Simulation summary

Formula	Space group	System	Functional	Remark	Result	experiment
BaRuRhP2	I-4m2	neutral B interstitial, 25-atom cell	HISS	-	density of states within about 0.4 eV of the Fermi level 0.230 states/eV per atom	-
Pt4Rh3Ru2 (100)	C2/m	5.5 Å thick film	HSEsol	doubtful: it includes the strain energy of another functional's geometry	surface energy 3.2 J/m²	-
Zn8S5SeTe2	P3m1	neutral Zn vacancy (site 3 of 8), 48-atom cell	HISS	doubtful: the moment doesn't fit the electron count, so bands are partly filled on this k-mesh	calculated widest gap near the Fermi level 1.464 eV; calculated gap between filled and empty levels 0.000 eV; net spin moment of the cell 1 μB; largest spin moment on one atom 0.114 μB	-
InIr7	Fm-3m	neutral Ir_In, 32-atom host supercell	DFT-r2SCAN	-	density of states within about 0.4 eV of the Fermi level 0.796 states/eV per atom	-
AlBa2NbO6	Fm-3m	Mo_Nb, on 1 of 4 sublattice sites	r2SCAN+D3(BJ)-ATM	-	net spin moment of the cell 1 μB; largest spin moment on one atom 0.629 μB	-
MoNb2W8	C2/m	-	TM	-	density of states within about 0.4 eV of the Fermi level 0.414 states/eV per atom	-
La3NbO7	Pnma	-	rev-vdW-DF2	-	calculated widest gap near the Fermi level 2.972 eV; calculated gap between filled and empty levels 2.972 eV	La3NbO7 (phase not stated): band gap = 3.9 eV (powder)
Ge2SbTe4	C2/m	-	DFT (LDA)	-	density of states within about 0.2 eV of the Fermi level 0.433 states/eV per atom	-
Nb2CSe2	R-3m	sheet, 3 layers	HSE06+D3(BJ)	doubtful: the differences between the cells may be largely numerical noise or rounding	work function 5.1 eV	-
CoIrMg2Sn2	P-4m2	-	DFT-HSE06	-	density of states within about 0.4 eV of the Fermi level 0.303 states/eV per atom; shear modulus (Hill average) 36.22 GPa; Young's modulus (Hill average) 95.50 GPa; energy of mixing from MgCoSn and MgIrSn in the P4/nmm structure 81.07 meV/atom; Poisson's ratio (Hill average) 0.318	-
B11 AuTi	-	-	LAK	-	density of states within about 0.4 eV of the Fermi level 0.494 states/eV per atom	-
Ti2VSe6	C2/m	sheet, 1 layer	HISS	doubtful: this k-mesh is coarse for a metal	work function 6.3 eV	-
AlCu4Ti3	Pmm2	Pd_Cu (site 3 of 3), on 1 of 16 sublattice sites	DFT-r2SCAN	-	density of states within about 0.4 eV of the Fermi level 0.641 states/eV per atom	-
AlGaTe3 (010)	Cc	18.9 Å thick film	DFT (LDA)	-	electron affinity 4.6 eV	-
InSb-IV (110)	Cmcm	8.7 Å thick film	r2SCAN+rVV10	doubtful: it includes the strain energy of another functional's geometry	surface energy 0.7 J/m²	-
Ta2NbW4	Cm	-	DFT-HSE06	-	density of states within about 0.4 eV of the Fermi level 0.556 states/eV per atom	-
MnNi5Sb	P4/mmm	-	DFT-r2SCAN	-	lattice constant a 3.566 Å; lattice constant c 7.188 Å	-
Al2As7Ga2In3	P1	neutral V_In (site 1 of 3), 28-site supercell, all Δμ = 0 relative to the elemental phases	r2SCAN+D4	doubtful	formation energy 3.8 eV	-
IrLaNi2 (11-20)	R3m	8.4 Å thick film	DFT-PBEsol	-	work function 3.9 eV	-
Cd2Hg4S5Te	P3	-	DFT-HSE06	-	volume 27 Å³ per atom	-
AgSn2Sb	R-3m	(11-20) surface, 8.4 Å film	SCAN+rVV10	doubtful	density of states within about 0.2 eV of the Fermi level 0.468 states/eV per atom	-
Cd2Hg2MgTe5 (010)	Imm2	4.6 Å thick film	DFT-r2SCAN	-	surface energy 0.2 J/m²	-
CmCl3 (0001)	P6_3/m	10.3 Å thick film	DFT-HSE06	-	calculated band gap 5.1 eV	-
Ag2CdGeSTe3	P1	-	mTASK	-	mean electron effective mass 0.14 electron masses	-
NbV5 (10-10)	P-3m1	7.4 Å thick film	DFT-PBEsol	-	work function 4.0 eV	-
Nb3Ru7Ir2	P-4m2	neutral Ru vacancy (site 1 of 4), 48-atom cell, from the pure elements	PET-OMat-S (machine-learned potential)	-	formation energy 2.1 eV	-
RuV2	-	(0001) thin film, parent-cubic {111} orientation, thickness of about 13 Å, with replacement of the outermost vanadium by chromium	vdW-DF3-opt2	-	density of states within about 0.2 eV of the Fermi level 0.844 states/eV per atom	-
Al5As3GaP3	Pm	neutral H_i, 24-atom host supercell	DFT-HSE06	-	calculated widest gap near the Fermi level 1.460 eV; calculated gap between filled and empty levels 0.000 eV	-
Ta8Zn	-	(110) thin film, ≈14 Å thick, Ta → Zr substitution at the outermost Ta sites	DFT-r2SCAN	-	work function 4.4 eV	-
CaIrSn3	I4mm	neutral Sn_i, 25-site supercell, all Δμ = 0 relative to the elemental phases	DFT-r2SCAN	-	formation energy 1.2 eV	-
As4In7N2P	Imm2	neutral V_In (site 5 of 7), 28-atom host supercell	DFT-PBEsol	doubtful	net spin moment of the cell 0.194 μB; largest spin moment on one atom 0.029 μB	-
Pb3Se2Te	P2/m	neutral V_Pb (site 4 of 4), 24-site supercell, all Δμ = 0 relative to the elemental phases	DFT-r2SCAN	-	formation energy 2.4 eV	-